Calculated properties

Cu3TaS4 (100) on top of Cs2PbCl6 (100) by r²SCAN+rVV10 with HSE06 band edges → ΔEv (Cu3TaS4 relative to Cs2PbCl6) 1.60 eV, ΔEc (Cu3TaS4 relative to Cs2PbCl6) 2.02 eV
LaMg6Ge2 (C2/m), partner: Al(111) by r²SCAN+rVV10 → DFT (r2SCAN+rVV10) work of adhesion to the aluminum (111) surface 1.56 J/m², adhesion-to-cohesion ratio for contact with aluminum (111) at the r²SCAN-rVV10 level 0.712, r2SCAN+rVV10 interfacial energy with Al(111) 0.29 J/m²
Ir3Sr/HfO2 interface by r²SCAN (remark: a learned potential made the glass) → Φm,vac (separated metal slab) 2.56 eV, unrelaxed Wad 2.30 J/m²
Ta3Tl/Al2O3 interface by r²SCAN (remark: a learned potential made the glass) → Φm,vac (separated metal slab) 4.15 eV, unrelaxed Wad 1.10 J/m²
BaSe3 (100) on top of SiC (110) [F-43m] by r²SCAN+rVV10 with HSE06 band edges → ΔEv (BaSe3 relative to SiC) 1.08 eV, ΔEc (BaSe3 relative to SiC) 0.713 eV
4H-SiC covered by Si0.7Hf0.3O1.71N0.19 by dielectric-dependent PBE0 (remark: a learned potential made the glass) → theoretical Eg (insulator) 7.59 eV
WTe2/Mo0.5W0.5Se2 van der Waals heterostructure by HSE06 with r²SCAN's spin-orbit shift → theoretical Eg(Mo0.5W0.5Se2) 1.76 eV, theoretical Eg(WTe2) 1.14 eV
CuAl (001) with a Sr2Nb5O9 (001) overlayer by r²SCAN+rVV10 → ideal work of separation 1.76 J/m², minimum distance across the interface d_min 2.05 angstrom, work function of Sr2Nb5O9 minus that of CuAl -1.87 eV
AlSb (110) on top of CaO (100) by r²SCAN+rVV10 with HSE06 band edges → ΔEv (AlSb relative to CaO) 3.39 eV, ΔEc (AlSb relative to CaO) -0.368 eV
ZnSe (110) with a Nb5Se4 (100) overlayer by r²SCAN+rVV10 → minimum distance across the interface d_min 2.61 angstrom, interfacial dipole energy -0.203 eV
t-ZrO2 (100) on top of ZnAl2S4 (110), lattice match 2 by r²SCAN+rVV10 with HSE06 band edges → ΔEv (ZrO2 relative to ZnAl2S4) -1.02 eV, ΔEc (ZrO2 relative to ZnAl2S4) 1.26 eV
AlAs (110) on top of Cu2S (101), lattice match 2 by r²SCAN+rVV10 with HSE06 band edges → ΔEv (AlAs relative to Cu2S) -0.0330 eV, ΔEc (AlAs relative to Cu2S) 0.630 eV
Ir (110)/Cu3VSe4 (100) stack, lattice match 3 by r²SCAN+rVV10 with HSE06 band edges (remark: this method failed a lab check: a barrier's change between two metals on one substrate) → n-type SBH 0.731 eV, p-type SBH 0.966 eV
ZnO (11-20) with a BaSb2O6 (10-12) overlayer by r²SCAN+rVV10 → ideal work of separation 1.31 J/m², minimum distance across the interface d_min 1.97 angstrom, interfacial dipole energy -0.240 eV
SnGe (F-43m), partner: Zn(0001), face: (1 1 1) by a learned potential, on a structure that it relaxed and DFT didn't → MLIP work of adhesion Wad with Zn(0001) (MLIP-relaxed structure, no DFT relaxation) 1.29 J/m², ratio of work of adhesion to work of cohesion for the interface with Zn(0001) (relaxed and evaluated with a machine-learning interatomic potential, without DFT relaxation) 1.071
Ca3SiO (100) with a NbTe4 (110) overlayer by r²SCAN+rVV10 → minimum distance across the interface d_min 2.56 angstrom, interfacial dipole energy 1.78 eV
YRh2 (111)/CaMg2N2 (0001) stack by r²SCAN+rVV10 with HSE06 band edges (remark: this method failed a lab check: a barrier's change between two metals on one substrate) → n-type SBH 1.71 eV, p-type SBH 1.60 eV
Bi2GeO5 (100) with a MgTe (11-20) overlayer by r²SCAN+rVV10 → ideal work of separation 1.20 J/m², minimum distance across the interface d_min 2.01 angstrom, interfacial dipole energy 1.71 eV
Ti3Si/HfO2 interface by r²SCAN (remark: a learned potential made the glass; this method failed a lab check: effective work function on HfO₂) → EWF 3.60 eV
Hf3NiSi3 (C2/m) by r²SCAN → driving force (−ΔE) for reaction with solid copper 0.20 eV per Cu atom, first-step copper uptake by weight of starting material 3.3 %
In (110)/InSe (0001) [P-6m2] stack by r²SCAN+rVV10 with HSE06 band edges (remark: this method failed a lab check: a barrier's change between two metals on one substrate) → n-type SBH -0.158 eV, p-type SBH 1.26 eV
Fm-3m Au(111) on Fm-3m K2S(111) by r²SCAN+rVV10 with HSE06 band edges (remark: this method failed a lab check: a barrier's change between two metals on one substrate) → n-type SBH 2.72 eV, p-type SBH 0.639 eV
Cd2SeTe (001) contacted by YAs by r²SCAN → interface energy per unit area -0.286 J/m²
Rh2MoO6 (P4_2/mnm) by r²SCAN → total magnetic moment per atom 0.00 μB per atom